gas-phase DI channel e⁻ + MgBr(NH<sub>2</sub>) → 2e⁻ + Mg(NH<sub>2</sub>)⁺ + Br
functional: r2SCAN-D4//ωB97X-D3(BJ)
remark: not checked against measurements
0 K thermochemical limit for the reaction: 11.39 eV

dissociative ionization of gaseous SnF<sub>2</sub>(OH) to SnF<sub>2</sub>⁺ + OH + 2e⁻ by electron impact
functional: ωB97M-V//ωB97X-D3(BJ)
remark: not checked against measurements
0 K thermochemical limit for the reaction: 12.62 eV

gas-phase dissociative ionization e⁻ + GaCl(NEt2) → GaCl⁺ + NEt2 + 2 e⁻
functional: r2SCAN-D4//ωB97X-D3(BJ)
remark: not checked against measurements
0 K thermochemical limit for the reaction: 10.67 eV

gas-phase dissociative electron attachment e⁻ + GaMe(CF3) → Ga(CF3)⁻ + CH3
functional: CCSD(T)//ωB97X-D3(BJ)
remark: not checked against measurements
0 K thermochemical limit for the reaction: 0.65 eV

the gas-phase ion-pair formation e⁻ + Fe(CO)5 → Fe(CO)4⁻ + CO⁺ + e⁻
functional: B2GP-PLYP-D3(BJ)//ωB97X-D3(BJ)
remark: not checked against measurements; the double hybrid and the other functionals disagree; spin-contaminated
0 K thermochemical limit for the reaction: 15.32 eV

gas-phase ion-pair dissociation e⁻ + CF<sub>3</sub>Br → CF<sub>2</sub>Br⁺ + F⁻ + e⁻
functional: B2GP-PLYP-D3(BJ)//ωB97X-D3(BJ)
remark: not checked against measurements
0 K thermochemical limit for the reaction: 10.09 eV

the gas-phase dissociative ionization e⁻ + SiMe(OH) → SiMe⁺ + OH + 2 e⁻
functional: CCSD(T)//ωB97X-D3(BJ)
remark: not checked against measurements
0 K thermochemical limit for the reaction: 12.26 eV

gas-phase dissociative electron attachment e⁻ + Ru(allyl)I(CO)2 → RuI(CO)2⁻ + allyl
functional: r2SCAN-D4//ωB97X-D3(BJ)
remark: not checked against measurements
0 K thermochemical limit for the reaction: -0.43 eV

the gas-phase dissociative ionization e⁻ + aniline → C6H6N (SMILES [NH]c1ccccc1) + H⁺ + 2 e⁻
functional: ωB97M-V//ωB97X-D3(BJ)
0 K thermochemical limit for the reaction: 17.34 eV

the gas-phase dissociative ionization e⁻ + MoCpCl2 → MoCpCl + Cl⁺ + 2 e⁻
functional: r2SCAN-D4//ωB97X-D3(BJ)
remark: not checked against measurements
0 K thermochemical limit for the reaction: 17.06 eV

gas-phase dissociative electron attachment e⁻ + SeH(NHMe) → SeH + NHMe⁻
functional: ωB97M-V//ωB97X-D3(BJ)
remark: not checked against measurements
0 K thermochemical limit for the reaction: 1.77 eV

gas-phase dissociative electron attachment e⁻ + 4-MeC6H4NH2 → C6H6N⁻ (SMILES Nc1cc[c]cc1) + CH3, parent molecule: 4-methylaniline
functional: B2GP-PLYP-D3(BJ)//ωB97X-D3(BJ)
remark: not checked against measurements
0 K thermochemical limit for the reaction: 3.43 eV

gas-phase dissociative ionization e⁻ + InMe(NH3) → In(NH3) + CH3⁺ + 2 e⁻
functional: B2GP-PLYP-D3(BJ)//ωB97X-D3(BJ)
remark: not checked against measurements
0 K thermochemical limit for the reaction: 12.00 eV

the gas-phase dissociative electron attachment e⁻ + CFI3 → CFI2 + I⁻
functional: CCSD(T)//ωB97X-D3(BJ)
remark: not checked against measurements
0 K thermochemical limit for the reaction: -1.15 eV

gas-phase dissociative ionization e⁻ + Ni(dmap)2 → Ni(dmap) + dmap⁺ (rearranged) + 2 e⁻, dmap: 1-dimethylamino-2-propoxo
functional: r2SCAN-D4//ωB97X-D3(BJ)
remark: not checked against measurements
0 K thermochemical limit for the reaction: 9.65 eV

gas-phase dissociative electron attachment e⁻ + ZnEt(OiPr) → Zn(OiPr) + C2H5⁻
functional: PBE0-D3(BJ)//ωB97X-D3(BJ)
remark: not checked against measurements
0 K thermochemical limit for the reaction: 3.21 eV

the gas-phase dissociative ionization e⁻ + CuCl(py) → Cu(py) + Cl⁺ + 2 e⁻, py: pyridine
functional: r2SCAN-D4//ωB97X-D3(BJ)
remark: not checked against measurements
0 K thermochemical limit for the reaction: 18.12 eV

the gas-phase ion-pair formation e⁻ + Hf(NEt2)2 → Hf(NEt2)⁺ + NEt2⁻ + e⁻
functional: r2SCAN-D4//ωB97X-D3(BJ)
remark: not checked against measurements
0 K thermochemical limit for the reaction: 8.58 eV

the gas-phase dissociative electron attachment e⁻ + GeBrI3 → GeBrI2⁻ + I
functional: ωB97M-V//ωB97X-D3(BJ)
remark: not checked against measurements
0 K thermochemical limit for the reaction: -1.60 eV

gas-phase dissociative ionization e⁻ + Rh(MeCp)(CO)2 → Rh(CO)2⁺ + MeCp + 2 e⁻
functional: PBE0-D3(BJ)//ωB97X-D3(BJ)
remark: not checked against measurements; a ground state's spin is unsure
0 K thermochemical limit for the reaction: 11.50 eV

the gas-phase dissociative ionization e⁻ + SeH → Se + H⁺ + 2 e⁻
functional: r2SCAN-D4//ωB97X-D3(BJ)
remark: not checked against measurements
0 K thermochemical limit for the reaction: 16.86 eV

gas-phase dissociative ionization e⁻ + Ru(Me-amd)2(CO)2 → Ru(Me-amd)(CO)2⁺ + Me-amd + 2 e⁻, Me-amd: N,N'-dimethylacetamidinato
functional: r2SCAN-D4//ωB97X-D3(BJ)
remark: not checked against measurements; a ground state's spin is unsure
0 K thermochemical limit for the reaction: 10.06 eV

dissociative ionization of gaseous W(CO)<sub>5</sub>(PH<sub>3</sub>) to W(CO)<sub>4</sub>(PH<sub>3</sub>)⁺ + CO + 2e⁻ by electron impact
functional: PBE0-D3(BJ)//ωB97X-D3(BJ)
remark: not checked against measurements
0 K thermochemical limit for the reaction: 9.81 eV

the gas-phase dissociative electron attachment e⁻ + InH2(OSiMe3) → InH2 + OSiMe3⁻
functional: B2GP-PLYP-D3(BJ)//ωB97X-D3(BJ)
remark: not checked against measurements
0 K thermochemical limit for the reaction: 1.29 eV

electron-induced dipolar dissociation (DD) of an isolated SeBr molecule into Se⁺ and Br⁻
functional: PBE0-D3(BJ)//ωB97X-D3(BJ)
remark: not checked against measurements
0 K thermochemical limit for the reaction: 8.91 eV

process NH<sub>2</sub>I(g) + e⁻ → NHI(g) + H⁺(g) + 2e⁻
functional: r2SCAN-D4//ωB97X-D3(BJ)
remark: not checked against measurements
0 K thermochemical limit for the reaction: 17.39 eV

polar dissociation of an isolated IrCl2(NH2) molecule to IrCl(NH2)⁺ and Cl⁻ by electron impact
functional: r2SCAN-D4//ωB97X-D3(BJ)
remark: not checked against measurements
0 K thermochemical limit for the reaction: 8.33 eV

gas-phase negative ion formation via e⁻ + C<sub>2</sub>F<sub>5</sub>Cl → C<sub>2</sub>F<sub>5</sub>⁻ + Cl, parent molecule: chloropentafluoroethane
functional: ωB97M-V//ωB97X-D3(BJ)
remark: not checked against measurements
0 K thermochemical limit for the reaction: 1.72 eV

Cl⁻ production by DEA to gas-phase FeOCl with FeO as the neutral fragment
functional: CCSD(T)//ωB97X-D3(BJ)
remark: not checked against measurements; some of this molecule's thresholds have a large triples correction; a ground state's spin is unsure
0 K thermochemical limit for the reaction: 0.67 eV

the gas-phase dissociative ionization e⁻ + HfH(vinyl)3 → Hf(vinyl)3⁺ + H + 2 e⁻
functional: ωB97M-V//ωB97X-D3(BJ)
remark: not checked against measurements
0 K thermochemical limit for the reaction: 8.97 eV

the gas-phase dissociative ionization e⁻ + CF3CH2CH3 → CF3⁺ + C2H5 + 2 e⁻, parent molecule: 1,1,1-trifluoropropane
functional: B2GP-PLYP-D3(BJ)//ωB97X-D3(BJ)
remark: this method's mean absolute error is over its lab check's limit
0 K thermochemical limit for the reaction: 13.28 eV

gas-phase DI channel e⁻ + MoO(NH<sub>2</sub>) → 2e⁻ + Mo(NH<sub>2</sub>)⁺ + O
functional: CCSD(T)//ωB97X-D3(BJ)
remark: not checked against measurements; some of this molecule's thresholds have a large triples correction
0 K thermochemical limit for the reaction: 13.40 eV